Computed values

a bilayer of HfSSe (S-Hf-Se from the bottom) on GaSe sliding from AbbA BcA to AbbA CaB stacking, sites lettered from the bottom, anions in capitals, strained to a common lattice
functional: rev-vdW-DF2
remark: not checked against measurements; sensitive to the choice of valence shells
interlayer binding energy (in AbbA BcA stacking): 17.01 meV/Å²
sliding barrier out of AbbA BcA stacking: 20.09 meV per unit cell
sliding barrier per area (out of AbbA BcA stacking): 1.669 meV/Å²
barrier for layer sliding away from the AbbA CaB registry: 6.51 meV per unit cell
peak interlayer shear stress (out of AbbA BcA stacking): 331 MPa